Calculated properties

With DFT (r2SCAN), we obtain for Hf4Fe4Ir2Rh2Al3In (Fmm2) a mixing enthalpy with respect to P-4m2 Hf2Fe2IrRhAl2 and P-4m2 Hf2Fe2IrRhIn2 of 5.270 meV per atom.